PBEsol predicts that AgAl [No. 166] has a Debye temperature Θ_D from the average sound velocity of 261.2 K.
PBEsol predicts that ordered Sr0.5Ca0.5Cd2As2 [No. 12] has a Debye temperature Θ_D from the average sound velocity of 259.6 K.
MACE-MPA-0 (machine-learned potential) predicts that Ge7Sn [Cm] has a Debye temperature Θ_D from the average sound velocity of 302.2 K.
LDA gives RuFeS4 [P2/m] a Debye temperature Θ_D from the average sound velocity of 652.4 K.